rhombohedral zinc indium gallium oxide ZnInGaO4 (R3m, No. 160), beryllium atom occupying an indium lattice site (BeIn), best-case growth conditions for incorporation, μ_Be = -4.85 eV and μ_In = -2.98 eV with the elemental standard states as zero by r2SCAN with HSE06 band edges + a polaron self-interaction correction (remark: not checked against measurements) → formation energy E_f of the defect with charge 0 for a Fermi level at the top of the valence band 3.80 eV
zinc-blende AlP (F-43m), As on P's site, in the growth that favours it most, with chemical potentials relative to the elements of 0 eV for As and -0.24 eV for P by r2SCAN with HSE06 band edges (remark: not checked against measurements) → formation energy E_f of the defect with charge 0 for a Fermi level at the top of the valence band 0.05 eV, defect formation energy at mid-gap 0.05 eV
wurtzite CdSe, interstitial chromium atom (Cr_i), dopant-favourable growth limit, μ_Cr − μ_Cr(elemental) = -0.02 eV by r2SCAN+rVV10 with HSE06 band edges (remark: a lower state may be missing; an unsure finite-size correction; not checked against measurements) → formation energy E_f of the defect with charge +3 for a Fermi level at the top of the valence band -0.56 eV
3C-SiC (F-43m, No. 216), arsenic atom occupying a silicon lattice site (AsSi), best-case growth conditions for incorporation, μ_As = 0 eV and μ_Si = -0.59 eV with the elemental standard states as zero by r2SCAN with HSE06 band edges (remark: not checked against measurements) → formation energy E_f of the defect with charge +1 for a Fermi level at the top of the valence band 0.07 eV, defect formation energy at mid-gap 1.18 eV
cubic ordered In0.75Al0.25As (P-43m, No. 215), tin atom occupying an aluminum lattice site (SnAl), atomically ordered alloy, growth limit most favourable to defect formation, tin and aluminum chemical potentials of -0.18 and -1.22 eV, respectively, measured from the elements by r2SCAN+rVV10 with HSE06 band edges (remark: not checked against measurements) → formation energy E_f of the defect with charge +1 for a Fermi level at the top of the valence band -0.68 eV, defect formation energy at mid-gap -0.16 eV
2H-MoS2 (P63/mmc), interstitial W, in the growth that favours it most, with chemical potentials relative to the elements of 0 eV for W by r2SCAN+rVV10 with HSE06 band edges (remark: a lower state may be missing; the defect may not keep this charge in a larger cell; not checked against measurements) → formation energy E_f of the defect with charge -3 for a Fermi level at the top of the valence band 9.34 eV, formation energy E_f of the defect with charge -4 for a Fermi level at the top of the valence band 11.17 eV
HfO2 (Pca21), Sr on Hf's site, in the growth that favours it most, with chemical potentials relative to the elements of -5.78 eV for Sr and -9.15 eV for Hf by r2SCAN with HSE06 band edges + a polaron self-interaction correction (remark: not checked against measurements) → formation energy E_f of the defect with charge -1 for a Fermi level at the top of the valence band 5.35 eV
rhombohedral Sb2Te3 (R-3m), W on Sb's site, in the growth that favours it most, with chemical potentials relative to the elements of 0 eV for W and -0.08 eV for Sb by r2SCAN+rVV10 with HSE06 band edges (remark: an unsure finite-size correction; not checked against measurements) → formation energy E_f of the defect with charge +3 for a Fermi level at the top of the valence band 1.51 eV, formation energy E_f of the defect with charge +2 for a Fermi level at the top of the valence band 1.46 eV, formation energy E_f of the defect with charge +1 for a Fermi level at the top of the valence band 1.40 eV, formation energy E_f of the defect with charge 0 for a Fermi level at the top of the valence band 1.39 eV, defect formation energy at mid-gap 1.39 eV